DFT results

| crystal | symmetry | case | method | remark | result |
|---|---|---|---|---|---|
| unmodified platinum (111) | - | ordered monolayer of the thiol C12H10S (R-SH → RS* + ½ H2, R = biphenyl-4-yl), coverage 5 molecules nm⁻², 2 per surface cell | r2SCAN+rVV10 on rev-vdW-DF2 geometries | this kind of calculation missed its lab check; such changes were mostly too negative | overlayer-induced change in work function ΔW -2.61 eV |
| vicinal 4H-SiC(000-1) surface with bilayer steps and H termination | - | reaction H* + H* → H2(g) (recombinative desorption) at an atom of a step's edge and a top atom bonded to it (Si-H and C-H), A = 2.62 nm² per surface cell | rev-vdW-DF2//r2SCAN+rVV10 | not checked against measurements | E_rxn to fully separated products 2.76 eV; reaction energy to the adsorbed products, before desorption 2.68 eV; E_des (product) 0.08 eV |
| amorphous SiO2 with 4.1 OH/nm² | - | band of the rock of CH3 bonded to C (mixed with the rock of CH3 bonded to N; the 2nd highest in wavenumber of 4 such; 4 modes per cell) at the reacting site after the step O-H* + Hf(NEtMe)4 → O-Hf(NEtMe)3* + HNEtMe, in-plane cell area of 1.5 nm² | r2SCAN+rVV10 | not checked against measurements; one small patch, and a learned potential made the glass; the product may have lower forms | IR intensity per cell with the field normal to the surface 61 km/mol |
| NiSi | Pnma | MnP-type structure, axes b < a < c, in shear on (101) along [010], other stresses relaxed | RPBE | not well converged with the k-mesh, so an early peak may not be real | shear component of the Cauchy stress at an imposed shear strain of 1.4% 1.54 GPa; shear component of the Cauchy stress at an imposed shear strain of 3.5% 3.83 GPa; shear component of the Cauchy stress at an imposed shear strain of 7% 7.42 GPa; shear component of the Cauchy stress at an imposed shear strain of 8.8% 8.97 GPa; shear component of the Cauchy stress at an imposed shear strain of 9.6% 9.60 GPa; shear component of the Cauchy stress at an imposed shear strain of 10.5% 9.72 GPa |
| β-silicon nitride | P63/m | substitutional germanium on the silicon site next to oxygen in an interstitial position, charge -1, spin 1/2, about C1 symmetry, nucleus: Si with 4 N at 1.71 to 1.74 Å, 2.84 Å from the atom with the most spin | DD-PBE0 on HSE06 geometries | this charge is never the stable one | N↑ − N↓ in the atom's Voronoi cell -0.001 electrons |
| the gas-phase reaction W(OtBu)5 → W(OtBu)4 + OtBu | - | - | ωB97M-V//PBE0-D3(BJ) | not checked against measurements | bond dissociation enthalpy, ΔH_298 288.9 kJ/mol; free energy change ΔG for the reaction at 298 K, 1 bar 221 kJ/mol; free energy change ΔG for the reaction at 500 K, 1 bar 174 kJ/mol; free energy change ΔG for the reaction at 700 K, 1 bar 129 kJ/mol |
| gas-phase dissociation Ir(allyl)(CO)⁺ → Ir(allyl)⁺ + CO | - | - | ωB97M-V//ωB97X-D3(BJ) | not checked against measurements | 0 K dissociation energy 2.02 eV |
| CO2/MgO(100), clean surface | - | adsorbed as the whole molecule, 0.71 per square nanometre | rev-vdW-DF2//r2SCAN+rVV10 | - | E_slab+ads − E_slab − E_ads,free -0.55 eV |
| the reaction W(CO)4* → W(CO)3* + CO* on Si-terminated tetragonal WSi2(112) | - | - | RPBE//rev-vdW-DF2 | this method puts whole depositions too far uphill | reaction energy E_rxn, non-interacting separate adsorbates -0.45 eV |
| hydrogen transfer from adsorbed SiHI2 to the Si-terminated TiSi(210) surface (b < c < a setting) to form adsorbed SiI2 | - | - | rev-vdW-DF2 | not checked against measurements; a bond is so stretched that an adsorbate may be little more than its pieces | reaction energy E_rxn, non-interacting separate adsorbates 0.05 eV |
| Ru(0001) surface with a 1/4 ML p(2×2) oxygen adlayer in hcp hollow sites | - | Cl atom (bonded to In, and to Ru of the surface; one of 2 alike) of intact adsorbed InCl3, adsorbed at a surface density of 0.99 × 10¹⁴ per cm² | r2SCAN ΔSCF on r2SCAN+rVV10 geometries | not checked against measurements; partly dissociated, with a bond stretched by over 18%; at best metastable, as a reacted form is lower | Cl 2p3/2 binding energy shift relative to Cl bonded to In in gas-phase InCl3 (work function of the adsorbate-free surface added) -3.21 eV; initial-state contribution to the Cl 2p3/2 core-level shift relative to Cl bonded to In in gas-phase InCl3, with the work function of the adsorbate-free surface added -0.35 eV; core-hole screening part of the Cl 2p3/2 CLS relative to Cl bonded to In in an isolated InCl3 molecule, with the pre-adsorption surface work function added to the binding energy -2.86 eV |
| rutile titanium dioxide | P42/mnm | argon in an interstitial position | r2SCAN with HSE06 band edges | the carriers may be the host's own; a lower state may be missing | lowest stable defect charge state 0.00 e |
| interstitial molecular H2 in amorphous InGaZnO4 quenched at 270 K/ps | - | E_F = E_C, H2 gas reference | r2SCAN meta-GGA | a learned potential made the glass; not checked against measurements | σ(E_form) over void-adjacent sites (intact H2, q = 0) 0.13 eV |
| gas-phase dissociative ionization e⁻ + SiMeI → SiI⁺ + CH3 + 2 e⁻ | - | - | CCSD(T)//ωB97X-D3(BJ) | not checked against measurements | 0 K thermochemical limit for the reaction 10.17 eV |
| a Si dangling bond (backed by three Si) near the interface of SiO2 on Si(001) (model 3) | - | 0.8 Å into the Si from interface 2, total charge 0, reaction: Si• + H2 → Si-H + H | LC-ωPBE | one path at one site in one model; the end is hardly a minimum; the same calculation in HSE06 missed its lab check | reverse reaction barrier 0.04 eV; total-energy change from initial to final state 0.94 eV |
| H adatom on Mo(110) precovered with 6.2 Br atoms per nm² | - | in-plane cell area 1.12 nm² | rev-vdW-DF2 | - | minimum adsorbate–surface H–Mo distance 1.91 Å |
| reaction TiCpCl3* + H* → TiCpCl2* + HCl* on Si-terminated C49-TiSi2(021) (axes a < c < b) | - | - | harmonic transition-state theory on r2SCAN+rVV10//rev-vdW-DF2 | the same calculation in rev-vdW-DF2 missed its lab check on barriers; the surface itself rearranges; only an estimate, as no saddle converged | log10 k_b (s⁻¹ per site, unit coverages) at 300 °C 2.5 |
| the gas-phase dissociative ionization e⁻ + InMe2(OtBu) → InMe(OtBu)⁺ + CH3 + 2 e⁻ | - | - | PBE0-D3(BJ)//ωB97X-D3(BJ) | not checked against measurements | 0 K thermochemical limit for the reaction 8.80 eV |
| monoclinic β polymorph of Ga2O3 (C2/m) with Ga-site Nb doping (site fraction 8.33%, dopant density 3.2×10²¹/cm³) | - | neutral dopants periodically arranged on C_s sites with 6-fold oxygen coordination, undoped lattice constants from r2SCAN, SOC omitted | r2SCAN meta-GGA | the same calculation in HSE06 missed its lab check; dopant states pin the Fermi level, so the carrier count is an estimate | calculated ΔE_g on doping (host-like band edges) 0.250 eV |
| tetragonal Hf2Pt3 | I4/mmm | crystal structure from r2SCAN | r2SCAN + SOC + Boltzmann transport with a constant mean free path | the same calculation in r2SCAN missed its lab check; the lattice has imaginary phonons at 295 K in one or more functionals | apparent charge-carrier density from the modulus of the mean Hall constant at 295 K 12.2 ×10²² cm⁻³; Hall-effect mobility at 295 K per nm of carrier mean free path 0.374 cm2/V·s |
| one Al atom replacing N in the TiN(111)/o-Hf0.5Zr0.5O2/TiN(111) structure with 5.6 added O per nm² | - | at interface 1, in the electrode monolayer next to the oxide, with 6 Ti–defect bonds, 6.3×10¹³ cm⁻² | r2SCAN meta-GGA | one site in one model; the defect moves or rebonds away from this site; not checked against measurements | formation energy at the electrode's Fermi level (against fcc Al and N2 molecules) 7.07 eV |
| hydrogen-passivated silicon (110) surface outside the reaction site | - | reaction GeCl2(g) → GeCl2* (addition to dangling bonds; the Ge atom bridges the two sites) at two bonded surface atoms (bare Ge and bare Ge), A = 1.25 nm² per surface cell | HSE06-D3(BJ)//r2SCAN+rVV10 | not checked against measurements | reaction energy ΔE, separated reactants → product -1.15 eV |
| a free-standing (01-12) film of 6 cation layers cut from α (corundum, R-3c) Al2O3 | - | indexed on a 4.8 × 4.8 × 13.0 Å cell, bare | one-shot HSE06 on r2SCAN+rVV10 orbitals and geometries | not checked against measurements; the k-mesh can miss a band edge | ionisation energy (mean of both faces) 7.45 eV; average electron affinity (EA) of the top and bottom surfaces 1.67 eV; calculated bandgap (counting any surface states) 5.77 eV |
| Nb | Im-3m | 1/2⟨111⟩ edge dislocation, Burgers vector 1/2⟨111⟩, line along ⟨112⟩, glide plane (110), dipole array with cores 25 Å apart | r2SCAN on PBEsol geometries | not checked against measurements | total dislocation energy per unit length, core plus elastic 0.587 eV/Å |